* indium substituting for hafnium near the interface of amorphous HfO2 on amorphous In3GaZn2O8, 1.2 Å into the amorphous HfO2 from interface 2, at a site bonded to 6 O: HISS (remark: one site in one model; a metastable level in HSE06; the same calculation in HSE06 missed its lab check) Et − Ev (0/-1), a-In3GaZn2O8 1.46 eV
* carbon substituting for oxygen near the interface of amorphous Al2O3 on amorphous In3GaZn2O8, 0.3 Å into the amorphous Al2O3 from interface 1: TASK (remark: one site in one model; includes a wider rearrangement of the stack; an unsure charge correction; the same calculation in HSE06 missed its lab check) Et − Ev (+6/+4), a-In3GaZn2O8 1.68 eV